Q: What does rev-vdW-DF2 give for Pb substituting for Bi (site 1 of 3) in nevskite (BiSe) (P-3m1) (1 in 18) (remark: doubtful)?
A: The M_tot per cell is 0.480 μ_B and the maximum spin magnetic moment on a single atom is 0.035 μ_B.

Task: estimate the PBEsol result for NiPtGeSi (Pmn21).
Answer: cell volume per atom 14.1 Å^3/atom

When MgO (Fm-3m) is measured, the ionisation energy is 6.7 eV (MIES).
Q: What does HSE06@PBE give for the (001) surface of MgO (Fm-3m) (6.3 Å film)?
A: The IP is 6.50 eV.

When bulk ZnTe (F-43m) is measured, the band gap is 2.26 eV (298 K).
Task: estimate the HSE06 result for the zinc-blende ZnTe (110) surface (4.3 Å film).
Answer: calculated bandgap energy 3.25 eV

Task: estimate the PBE+D3(BJ) result for the (100) surface of monoclinic InGaO3 (C2/m) (19.1 Å film) (remark: doubtful: it includes the strain energy of another functional's geometry).
Answer: E_surf 0.72 J/m²

Task: estimate the PBE+D3(BJ) result for Mg3PAs (Cmme).
Answer: calculated bandgap energy 0.46 eV

Task: estimate the MACE-MPA-0 (machine-learned potential) result for S substituting for N (site 3 of 4) in alpha-Si3N4 (P31c) (1 in 16).
Answer: substitution energy E_sub 3.22 eV

Task: estimate the PBEsol result for a neutral missing Bi atom (v(Bi)) (site 2 of 2) in a sheet of Bi2InSbTe6 (20-atom cell).
Answer: thickness between the outermost atoms 7.655 Å, mean outward relaxation of the nearest neighbours around the defect 0.012 Å and largest host-atom relaxation distance 1.658 Å